Compound	Space group	Case	Theory	Result	measured
AsSb3Se2Te4	No. 6	-	HSE06@PBE	calculated Eg^dir 0.452 eV	-
GeCl2	-	2D sheet	PBE	calculated VBM–CBM gap 2.66 eV	-
strontium titanium lead oxide Sr2TiPbO6	No. 123	-	PBEsol	average electron effective mass 0.21 m0	-
Ga6P4SbAs	Pm	-3.6% biaxial strain in the (001) plane, other dimensions held	HSE06@PBE	calculated VBM–CBM gap 0.94 eV	-
cesium rubidium tin bromide CsRbSn2Br6	No. 123	-	PBE	hole effective mass (harmonic mean over directions) 0.071 m0	-
Ca2NH	No. 164	-	SevenNet-0 (machine-learned potential)	formation energy from the elements -0.78 eV per atom	-
tin hafnium oxide SnHf3O8	No. 156	-	r²SCAN	calculated Eg^dir 4.467 eV	-
lithium niobium oxide LiNbO3	No. 14	-0.75% axial strain in the [100] direction	HSE06	calculated VBM–CBM gap 4.89 eV	unstrained LiNbO3 (trigonal, R3c): band gap = 4.0 eV